First-principles data

2H-MoTe$_{2}$ (space group P63/mmc) with Re replacing 3.12% of the Mo atoms (4.1×10²⁰ cm⁻³), bulk layered crystal, periodic array of neutral dopants, at the undoped r2SCAN+rVV10 lattice, site symmetry mm2 by r2SCAN+rVV10 (remark: not checked against measurements; another form is close in energy, and other methods may prefer it) => average Re nearest-neighbor distance 2.695 Å, minimum nearest-neighbor bond length d$_{min}$ of Re 2.655 Å, maximum nearest-neighbor (NN) distance d$_{max}$ of Re 2.715 Å, off-site displacement of the rhenium atom 0.19 Å, total spin moment per impurity 1 μ_B, average first-shell distance around the replaced atom in the undoped lattice 2.722 Å